Calculated properties

r²SCAN+rVV10 predicts that TbPo in #225 has an average volume of terbium atoms by Bader partitioning of 20.1 Å^3 and an average volume of polonium atoms by Bader partitioning of 42.4 Å^3.
r2SCAN meta-GGA gives BaTeF6 in #12 an effective electron mass at 2° to the a* axis of 1.9 m₀, a m_e*[010] of 2.2 m₀ and an effective mass m_n* for electrons 2° away from the c axis of 2.3 m₀.
r2SCAN meta-GGA predicts that LaYSc in P3m1 has an electron population outside the atomic regions per formula unit of 0.07.
r2SCAN meta-GGA predicts that TiPt2Cu in I4/mmm has a heat of formation of -0.82 eV atom⁻¹.
r2SCAN meta-GGA gives LaPd3Zn9 in #12 an electron occupation of the 5d subshell per lanthanum atom of 2.9, a DOS-weighted average of E − E_F over occupied La 5d states of -2.31 eV, an electron occupation of the 4f subshell per lanthanum atom of 0.2, a DOS-weighted average of E − E_F over occupied La 4f states of -2.18 eV, an electron occupation of the 4d subshell per palladium atom of 9.5 and a DOS-weighted average of E − E_F over occupied Pd 4d states of -3.45 eV.
r2SCAN meta-GGA predicts that Li2BaSiO4 in #185 has an average electron effective mass of 0.51 m₀.
r²SCAN+U gives CoSn3(PO4)4 in #6 a hole effective mass along b of 0.75 m₀ and a hole effective mass m_h* at 3° from [100] of 5.5 m₀.
r2SCAN meta-GGA gives Mn2Au6Ga in #136 an electron occupation of the 4p subshell per gallium atom of 2.7 and a DOS-weighted average of E − E_F over occupied Ga 4p states of -4.39 eV.
r²SCAN+SOC gives Fr2Tl3Cl5 in C2/m a VB spin splitting of 0.00 meV, a valence-band spin-splitting strength α_v of 0.00 eV Å, a conduction-band spin splitting of 0.00 meV and a spin-splitting parameter α of the conduction band of 0.00 eV Å.
r2SCAN meta-GGA predicts that Ca2RhCu in P21/m has a DOS(E_F) of 0.39 per eV per atom.
r²SCAN+rVV10 predicts that Cu2BeSnTe4 in #82 has a convex hull distance ΔE_hull of 15 meV atom⁻¹, a cohesive energy E_c of 3.43 eV atom⁻¹, a calculated density of 5.96 g/cm3 and a heat of formation with spin-orbit effects included of -0.218 eV atom⁻¹.
r2SCAN meta-GGA gives V2PdPt3 in #25 a worst-axis ρ_0λ of 26.0 ×10⁻¹⁶ Ω m².
r²SCAN+rVV10 gives SbSBr in #62 a linear pressure coefficient of E_g of -48.3 meV/GPa, a calculated dE_g/d ln V of 1.09 eV, a calculated change in the smallest direct energy gap per unit volumetric strain of -0.05 eV and a bulk modulus of 22.6 GPa.
r2SCAN meta-GGA predicts that Fe2Pt in #71 has a hyperbolic window width of 0.00 eV and an average interband ε₂ between 800 and 2500 nm of 30.
r2SCAN meta-GGA gives La2Pt4AgP3 in #115 a density of states at the Fermi energy including spin-orbit interaction of 0.43 per eV per atom.
r2SCAN meta-GGA predicts that Cr4GaAl in #123 has an average Bader charge of Cr of 0.01 e, an average Bader charge of Ga of -0.49 e and an average Bader charge of Al of 0.45 e.
r2SCAN meta-GGA gives SrBe2As2 in P-3m1 a conduction-band density-of-states effective mass of 2.1 m₀, a conduction-band effective DOS at 300 K of 7.7e+19 cm⁻³, an energy separation between the two lowest conduction bands of 0.98 eV, a m_h* of 0.33 m₀, a valence band DOS mass of 0.65 m₀ and an effective density of states in the valence band at 300 K of 1.3e+19 cm⁻³.
r2SCAN meta-GGA predicts that AgBi6O4(AsO4)4 in #2 has an absolute local spin moment on Ag including SOC of 0.46 Bohr magnetons and a net μ_spin (SOC) of 0.99 μB per formula unit.
r2SCAN meta-GGA gives Mg3NiRh2 in Cmmm a bulk modulus of 115 GPa.
r2SCAN meta-GGA predicts that TlCu6S4 in #139 has an average volume of thallium atoms by Bader partitioning of 28.1 Å^3, an average volume of copper atoms by Bader partitioning of 12.3 Å^3 and an average volume of sulfur atoms by Bader partitioning of 20.3 Å^3.
r²SCAN+rVV10 predicts that Ag2OF3 in P-1 has an atomic volume of 13.7 A^3/atom.
r2SCAN meta-GGA predicts that LaNiPt2 in R-3m has an atomic volume of 18.0 A^3/atom.
r2SCAN meta-GGA gives V2Pd9Sb in #123 an average volume of vanadium atoms by Bader partitioning of 10.3 Å^3, an average volume of palladium atoms by Bader partitioning of 16.0 Å^3 and an average volume of antimony atoms by Bader partitioning of 17.0 Å^3.
r2SCAN meta-GGA gives V12PdPt3 in Pmmm an atomic volume of 13.8 A^3/atom.
r²SCAN+rVV10 gives SrSnTeSe in #25 an atomic volume of 33.0 A^3/atom.
r2SCAN meta-GGA predicts that ZrCuAu in #187 has an ε′(633 nm) of -6.6 and an imaginary part of the dielectric function at 633 nm of 22.
r2SCAN meta-GGA predicts that Sc3ZrS4 in #13 has an interband part of Im ε(ω) at a photon energy of 0.5 eV of 84, an interband part of Im ε(ω) at a photon energy of 0.75 eV of 39, an interband part of Im ε(ω) at a photon energy of 1 eV of 24, an interband part of Im ε(ω) at a photon energy of 1.25 eV of 13, an interband part of Im ε(ω) at a photon energy of 1.5 eV of 8.0 and an interband part of Im ε(ω) at a photon energy of 2 eV of 4.0.
r2SCAN meta-GGA predicts that Mg6ZnSb in #38 has an average volume of magnesium atoms by Bader partitioning of 9.9 Å^3, an average volume of zinc atoms by Bader partitioning of 39.9 Å^3 and an average volume of antimony atoms by Bader partitioning of 48.6 Å^3.
r²SCAN+rVV10 gives MnCr2Te4 in #227 an atomic volume of 26.9 A^3/atom.
r²SCAN+rVV10 shifted to the HSE06 gap predicts that BaSrPH in #38 has a calculated offset of the absorption onset above the band gap of 0.09 eV, a direct-transition absorption onset at α = 10 × 10⁴ cm⁻¹ of 2.51 eV, a direct absorption coefficient at 589 nm of 1.6 per μm and a maximum theoretical PV efficiency for a 0.5-micrometer-thick absorber (direct absorption only) of 22.3 %.
r²SCAN+rVV10 predicts that NaYBr4 in #10 has a m_e*[010] of 0.43 m₀ and an effective electron mass at 5° to the a* axis of 8.8 m₀.
r2SCAN meta-GGA predicts that SrRh6Sb4 in #187 has a dip position in the reflection spectrum of 670 nm and a reflectance at the dip minimum of 49 %.